compound & space group & case & functional & minimum nearest-neighbour distance for Cd [Å] \\
\hline
Cd4 Se1 Te3 & Pm & - & DFT (PBEsol) & 2.646 \\
CdZnO₂ (cadmium zinc oxide) & Cm & starting from monoclinic Cm structure 2 & r2SCAN meta-GGA & 2.170 \\